Simulation summary

InGa$_2$Al$_3$P$_6$ (indium gallium aluminum phosphide) (Cm), -0.8% [001] uniaxial strain by PBEsol+D3 → calculated band gap 1.37 eV
Hf$_2$Pd intermetallic (I4/mmm) by RPBE → density of states within about 0.2 eV of the Fermi level 0.711 states/eV per atom, mean Fermi velocity 4.147 10⁵ m/s
Ba$_2$Na$_2$H$_3$F$_3$ (P-4m2), external pressure of 3 GPa by mBJ → calculated band gap 5.23 eV
Ge$_{13}$Si (R3m), (10-10)-plane biaxial strain: +3% by Tersoff (force field) → energy relative to the unstrained cell 20.93 meV/atom, mean in-plane stress, positive in tension 4.736 GPa
LuV intermetallic (R-3m), cell parameters taken from ScV by PBE (remark: doubtful) → density of states at the Fermi level 1.401 states/eV per atom, mean Fermi velocity 3.610 10⁵ m/s
Pt$_2$SSe$_3$ (P2/m), -4.5% [010] uniaxial strain by optB88-vdW (remark: doubtful: the average over energy may be far from the value at the Fermi level itself, and can even change the other way) → density of states within about 0.4 eV of the Fermi level 0.222 states/eV per atom
Al$_4$Se$_3$S (P3m1), (0001)-plane biaxial strain: -0.5% by PBEsol+D3 → calculated smallest direct gap 2.279 eV
HfTiN$_2$ (hafnium titanium nitride) (P4/mmm), (001)-plane biaxial strain: +1% by PBEsol → volume 10.6 Å³/atom
In$_3$GaAl$_2$Sb$_6$ (indium gallium aluminum antimonide) (P-4m2) by PBEsol → energy of formation -0.08 eV/atom
Ag$_2$CuIn$_3$Sn$_2$ intermetallic (Pm) by r2SCAN → density of states within about 0.2 eV of the Fermi level 0.403 states/eV per atom
Hf2Ta3C5 (R-3m), +1% uniaxial strain along [1-100], other dimensions held by PW91 → density of states within about 0.2 eV of the Fermi level 0.257 states/eV per atom
Cu3Ni3In2Sb2 (Pmm2), -2.4% biaxial strain in the (001) plane by PBEsol → energy relative to the unstrained cell 9.938 meV/atom, mean in-plane stress, positive in tension -4.004 GPa
La$_4$PO$_4$Cl (C2/m) by SevenNet-0 (machine-learned potential) → bulk modulus 49 GPa
SnGe$_2$O$_6$ (C2), (010)-plane biaxial strain: -2% by TPSS (remark: doubtful) → hole mass (harmonic mean over directions) 4.487 m_e
AgPO$_2$ (P4mm) by PBE+D3(BJ) (remark: doubtful) → energy of formation -0.53 eV/atom
Ta$_2$WMo$_2$ intermetallic (Fmmm), +3% biaxial strain in (001), no Poisson relaxation by PBEsol → density of states within about 0.2 eV of the Fermi level 0.592 states/eV per atom, energy relative to the unstrained cell 47.99 meV/atom, mean in-plane stress, positive in tension 14.85 GPa